H_i near the a-SiO2/1L-MoS2 interface, 0.4 Å into the monolayer MoS2 from interface 1, bonded to 1 O at charge +1, bonded to 1 H at charge -1, Fermi level at the VBM of monolayer MoS2, against H2 molecules by HISS (remark: one site in one model; includes a wider rearrangement of the stack; its depth differs with its charge; not checked against measurements) → E_form(q = +1) -0.26 eV
atomic O adsorbed on Si-terminated PtSi(011) (axes b < a < c) precovered with 15.8 Si per nm², 1.58 nm² cell by r2SCAN+rVV10//rev-vdW-DF2 (remark: the same calculation in rev-vdW-DF2 missed its lab check on clean surfaces; the search may have missed a lower arrangement of the layer) → formation energy w.r.t. H2O(g) + H2(g) -1.16 eV
CN adsorbed on Si-terminated Mo3Si(110) precovered with 17.7 Si per nm², 1.35 nm² cell by rev-vdW-DF2 (remark: this method missed its lab check on clean surfaces; the surface itself rearranges; the search may have missed a lower arrangement of the layer) → formation energy relative to CH4(g), NH3(g) and H2(g) 2.65 eV, change in adsorbate binding energy from the clean surface (positive = weakened, negative = strengthened) 0.15 eV
CH3O adsorbed on Mo(321) precovered with 7.2 Cl per nm², 1.11 nm² cell by optB88-vdW//rev-vdW-DF2 (remark: the same calculation in rev-vdW-DF2 missed its lab check on clean surfaces) → formation energy relative to CH4(g), H2O(g) and H2(g) -0.47 eV, change in adsorbate binding energy from the clean surface (positive = weakened, negative = strengthened) 0.45 eV
atomic Ni adsorbed on Ni-terminated δ-Ni2Si(100) (axes b < a < c) precovered with 1.9 PF3 per nm², supercell area of 1.05 nm² by optB88-vdW//rev-vdW-DF2 (remark: the same calculation in rev-vdW-DF2 missed its lab check on clean surfaces) → formation energy against Ni(s) 0.04 eV, change in adsorbate binding energy from the clean surface (positive = weakened, negative = strengthened) 0.02 eV
interstitial O near the interface of SiO2 on 4H-SiC(11-20), 1.7 Å into the amorphous SiO2 from interface 1, bonded to 1 O + 1 Si at charge 0, bonded to 2 Si at charge -2, Fermi level at the VBM of 4H-SiC, against O2 molecules by HISS (remark: one site in one model; not checked against measurements) → E_form(q = 0) 0.69 eV
Ga on Si's site near the interface of Si3N4 on the polar faces of GaN, 2.6 Å into the amorphous Si3N4 from interface 1, the Ga face, (0001), of GaN against Si3N4, at a site bonded to 4 N, Fermi level at the VBM of GaN, against α-Ga and Si by DFT-r2SCAN (remark: one site in one model; the defect moves or rebonds away from this site; not checked against measurements) → E_form(q = 0) 3.70 eV, E_form(q = -1) 4.04 eV
atomic O adsorbed on Ru(0001) precovered with 1.3 cod per nm², 1.59 nm² cell, cod: 1,5-cyclooctadiene by r2SCAN+rVV10//rev-vdW-DF2 (remark: the same calculation in rev-vdW-DF2 missed its lab check on clean surfaces) → formation energy w.r.t. H2O(g) + H2(g) -0.66 eV